Within harmonic transition-state theory on rev-vdW-DF2, the decomposition of surface-bound CH$_{3}$C(O)CHCHC(CC)CC to surface-bound CH$_{2}$C(O)CHCHC(CC)CC and hydrogen adatom on Ru(10-11) (remark: this method missed its lab check on barriers; the barrier may be far too high, as the path may not begin at the reactant's lowest pose) is found to have a log10 of the forward rate constant in s⁻¹ at 200 °C of 7.8, a log10 of the forward rate constant in s⁻¹ at 300 °C of 8.7, a log10 of the forward rate constant in s⁻¹ at 400 °C of 9.3 and a log10 of the reverse rate coefficient in s⁻¹ per surface site at 300 °C, for unit coverages of the reacting species of 4.1.
Within ωB97M-V//ωB97X-D3(BJ), the formation of the CO⁺/CoH(CO)$_{2}$⁻ ion pair in electron collisions with free CoH(CO)$_{3}$ molecules (remark: not checked against measurements; the double hybrid and the other functionals disagree) is found to have a thermochemical reaction threshold ΔE(0 K) of 14.16 eV.
The reaction Si-O + H2 → Si-H + H-O of one molecule with one Si-O bond in amorphous SiO2 (at one 1.63 Å bond picked as typical, with the attacked Si bonded to 4 O, and the leaving O to 2 Si at an angle of 142° to the bond) was studied in rev-vdW-DF2 on r2SCAN+rVV10 geometries (remark: the same calculation in r2SCAN+rVV10 missed its lab check on reaction energies; a learned potential made the glass), where its ΔE$_{rxn}$ (vs. free molecule + empty glass, negative = favourable) equals 1.41 eV.
B substituting for Si at the metastable form of the coincidence interface of C54 TiSi2(001) with N-terminated wurtzite AlN(000-1) (0.79 nm² per solute atom, 4:9 coincidence of surface unit cells, 0.1° in-plane rotation, strain in AlN of 2.5% and 1.9%, a-axis shortest and c-axis longest) was studied in GGA-PBEsol (remark: the same calculation in r2SCAN missed its lab check; an idealized interface, with no sites tried inside the AlN; the clean interface may be only metastable; the conductor would break within itself first), where its change in Griffith work of interfacial separation per solute atom (Rice-Wang, negative if embrittling), solute on the TiSi$_{2}$ fracture surface equals -0.27 eV.
Within transition-state theory on rev-vdW-DF2//r2SCAN+rVV10, the reaction [C6H5N]H* + RuO4 → [C6H5N]ORuO2(OH)* at a full inhibitor layer of aniline (bound by aniline → C6H6N* + ½ H2; 5.4 per nm²) on bare Cu(111) (1.48 nm² cell, gas at 10 Pa) (remark: not checked against measurements; with estimated vibrations) is found to have an Arrhenius activation energy of the reaction from the adsorbed state at 250 °C of 0.61 eV, a log k (base 10, k in s⁻¹) for the surface reaction from the adsorbed state at 250 °C of 5.7, a log10 of the reverse rate constant in s⁻¹ at 250 °C of -0.1 and a log10 of the reactive sticking probability at 250 °C of -5.8.
B_Si at the 90° Shockley partial in Si in #227 (Burgers vector 1/6⟨112⟩, line along ⟨110⟩, glide plane (111), core structure: glide set, with the single-period reconstruction, one defect per 15.4 Å of line) was studied in HSE06 on r2SCAN geometries (remark: not checked against measurements), where its most stable charge state at the dislocation core with the Fermi level at mid-gap equals -1 e and its ground-state charge of the defect in bulk material away from the dislocation, E$_{F}$ at the middle of the band gap equals -1 e.
An O atom (bonded to 2 Ga and 1 Zn; 3.97 Å from the defect) at interstitial H (charge -1; as H on metal; nearest metals Zn at 1.6 Å, Zn at 1.7 Å, Zn at 2.4 Å, Zn at 2.8 Å and Ga at 3.5 Å) in amorphous Ga-Zn oxide (Ga:Zn = 2:1) was studied in r²SCAN (remark: not checked against measurements; a learned potential made the glass; usually not the lowest form at this charge; includes a lasting rearrangement of the glass; without the cell's charged background, about 0.2 eV higher per unit of positive charge; with the core hole its sign may differ), where its O 1s binding energy shift without final-state effects, relative to the O average in the defect-free film equals -0.45 eV and its initial-state O 1s core-level binding energy shift relative to the same atom in the defect-free structure equals 0.02 eV.
Within r²SCAN, the (31-44) twin boundary in WC-type MoP is found to have a shortest Mo-Mo contact of 2.89 Å, a min. Mo-P interatomic distance, d$_{min}$ of 2.34 Å and a shortest P-P contact of 2.32 Å.
Within r²SCAN, Ni solute at the Σ9(114)[1-10] STGB in bcc W (Γ = 1/0.85 atoms/nm²) (remark: not checked against measurements) is found to have a solute segregation energy at the as-cleaved fracture surface, no redistribution to more stable sites, relative to a substitutional site in bulk W (negative means attraction to the surface) of -2.18 eV.
non-polar orthorhombic (Pbcn) Hf0.5Zr0.5O2 with Sc on 12.5% of the cation sites and Nb on 12.5% of the cation sites (stress-free, one quasi-random Hf12Zr12Sc4Nb4O64 cell) was studied in r2SCAN+rVV10, where its effective coordination number of Nb equals 5.5, its mean bond distance of Nb to its bonded neighbours equals 1.978 Å, its effective coordination number of O equals 2.8 and its mean bond distance of O to its bonded neighbours equals 2.070 Å.
Within r²SCAN, the molybdenum interstitial in cubic TiSrO$_{3}$ is found to have a nearest-neighbor Mo-O distance (charge state +6) of 1.76 Å, a nearest-neighbor Mo-O distance (charge state +5) of 1.85 Å, a nearest-neighbor Mo-O distance (charge state +2) of 2.05 Å and a nearest-neighbor Mo-O distance (charge state +1) of 2.09 Å.
Within CCSD(T)//ωB97X-D3(BJ), F-atom loss on electron ionization of gaseous LaOF (products: LaO⁺ + F + 2 e⁻) (remark: not checked against measurements) is found to have a thermochemical reaction threshold ΔE(0 K) of 11.28 eV.
Within transition-state theory on optB88-vdW//r2SCAN+rVV10, the reaction OH* + H2 → H* + H2O on amorphous WO$_{3}$ with an OH density of 4.1 nm⁻², as a model of native W oxide (A = 1.46 nm², P = 10 Pa) (remark: r2SCAN+rVV10 missed its lab check on barriers; an upper limit; from a constrained structure, not a true saddle; one patch of a glass that a learned potential made; with estimated vibrations) is found to have a log10 of the site-normalized net reaction rate in s⁻¹ at 150 °C, with competing channels neglected of -15.7, a log10 of the site-normalized net reaction rate in s⁻¹ at 250 °C, with competing channels neglected of -11.9, a log10 of the site-normalized net reaction rate in s⁻¹ at 350 °C, with competing channels neglected of -9.4 and a log10 of the site-normalized net reaction rate in s⁻¹ at 450 °C, with competing channels neglected of -7.5.
Within LAK on r2SCAN geometries, an O atom (bonded to 3 In and 1 Zn; 3.20 Å from the defect) at an O vacancy (charge +2; the missing O was bonded to 1 In and 2 Zn; nearest metals Zn at 2.2 Å, In at 2.6 Å, Zn at 2.9 Å, Zn at 3.2 Å and In at 3.2 Å) in amorphous In-Ga-Zn oxide (In:Ga:Zn = 3:1:2) (remark: such values missed their lab check; a learned potential made the glass) is found to have a ¹⁷O NMR quadrupolar coupling parameter C_Q of 2.76 MHz.
Within r²SCAN, an O atom (bonded to 4 In; 2.47 Å from the defect) at an O vacancy (charge +2; the missing O was bonded to 2 In and 1 Ga; nearest metals In at 2.4 Å, In at 2.5 Å, Ga at 3.0 Å, In at 3.2 Å and Ga at 3.4 Å) in amorphous In-Ga-O with In:Ga = 3:1 (remark: not checked against measurements; a learned potential made the glass; without the cell's charged background, about 0.2 eV higher per unit of positive charge; with the core hole its sign may differ) is found to have an O 1s binding energy shift without final-state effects, relative to the O average in the defect-free film of 0.21 eV and an initial-state O 1s core-level binding energy shift relative to the same atom in the defect-free structure of 0.31 eV.
the decomposition of chemisorbed or physisorbed CHNH$_{2}$ to surface-bound CHNH and H on N/Ti-terminated TiN(100) was studied in rev-vdW-DF2 (remark: not checked against measurements), where its reaction energy with each species adsorbed separately equals 0.29 eV.